Within r2SCAN, the (011̄5) facet of Ni₁₆Nb₆Ge₃As₄ [No. 166] (nonmagnetic calculation) is found to have an E_surf of 1.79 J/m^2.

Within r2SCAN, the (100) facet of Ir₄Ca₃Ge₁₃ [No. 223] (alternate slab termination) is found to have an E_surf of 0.99 J/m^2.

Within r2SCAN, the (001) facet of ReNb₇Ta₇IrO₄₀ [No. 8] is found to have an E_surf of 0.70 J/m^2.

Within r2SCAN, the (100) facet of Pd₃B₂ [No. 60] is found to have an E_surf of 1.17 J/m^2.

The (103) facet of HfGe₂N₄ [No. 91] was studied in r2SCAN (remark: may be polar), where its E_surf equals 1.58 J/m^2.

Within r2SCAN, the (10-10) surface of Zn2ScAlO5 [P63/mmc] is found to have an E_surf of 1.19 J/m^2.

The (210) facet of PdCs₈I₆ [No. 225] was studied in r²SCAN+rVV10, where its E_surf equals 0.18 J/m^2.

Within r²SCAN+rVV10, the (102̄) facet of Al₂In₂Pd₇Ni [No. 6] (nonmagnetic calculation) is found to have an E_surf of 1.83 J/m^2.

The (101) facet of Co₂ReWP₂ [No. 31] was studied in r2SCAN, where its E_surf equals 2.12 J/m^2.

The (011) facet of RuSiAsP [No. 62] was studied in r2SCAN, where its E_surf equals 1.38 J/m^2.

The (100) facet of Pt₄Co₅Mn [No. 63] was studied in r2SCAN, where its E_surf equals 2.04 J/m^2.

Within r²SCAN+rVV10, the (101̄2) facet of SnAu₃ [No. 194] (remark: perhaps lowered by a distortion) is found to have an E_surf of 0.89 J/m^2.

The (101̄1) facet of WCaN₂ [No. 187] was studied in r2SCAN, where its E_surf equals 1.92 J/m^2.

The (130) surface of HfZr2Ni2 [Pnnm] (no spin) was studied in r2SCAN, where its E_surf equals 1.96 J/m^2.

Within r2SCAN, the (201) facet of Nb₆ScMgLiO₁₁ [No. 11] is found to have an E_surf of 1.53 J/m^2.

The (101̄0) facet of Pr₃Si₂ [No. 148] was studied in PBEsol, where its E_surf equals 1.00 J/m^2.

The (101) surface of Ag2CdSi2P4 [I-4] was studied in r²SCAN+rVV10 (remark: perhaps lowered by a distortion), where its E_surf equals 0.51 J/m^2.

The (01-12) surface of MgPtCdGa [P-3m1] was studied in r2SCAN, where its E_surf equals 1.06 J/m^2.

The (110) facet of ThYSi₂ [No. 15] was studied in r2SCAN, where its E_surf equals 1.14 J/m^2.

Within r2SCAN, the (201) surface of FePd13 [C2/m] is found to have an E_surf of 1.61 J/m^2.

Within r2SCAN, the (110) facet of A15 GaMo₃ is found to have an E_surf of 2.86 J/m^2.

Within r2SCAN, the (101̄2) facet of ZrMgAs₂ [No. 186] is found to have an E_surf of 0.93 J/m^2.

The (101) surface of Cu3Ge2Nb2O12 [C2/m] was studied in r²SCAN+U, where its E_surf equals 1.11 J/m^2.

Within r2SCAN, the (101) facet of PdZrSb [No. 62] is found to have an E_surf of 1.20 J/m^2.